## bare TiSi2(001) (C54 phase) vs OH-terminated amorphous SiO2 (4.1 groups/nm²), initial uptake of bis(cyclopentadienyl)dihydridomolybdenum with no inhibitor, precursor at 10 Pa
transition-state theory on rev-vdW-DF2//r²SCAN+rVV10 (no better than guessing on published processes) results
remark: this method missed its lab check on sticking probabilities; first steps on ideal surfaces, not a film's selectivity; one patch of a glass that a learned potential made; the limits are for a further step that takes 1 s or no time; the slab has a lower form; this approach missed its lab check on selectivity; uptake on SiO2 may be too high; uptake on TiSi2(001) may be too high
lower limit of log10 of the uptake rate on TiSi2(001) over that on SiO2 (150 °C): 4.5
lower limit of log10 of the uptake rate on TiSi2(001) over that on SiO2 (250 °C): 4.5
upper limit of log10 of the uptake rate on TiSi2(001) over that on SiO2 (150 °C): 7.5
upper limit of log10 of the uptake rate on TiSi2(001) over that on SiO2 (250 °C): 6.9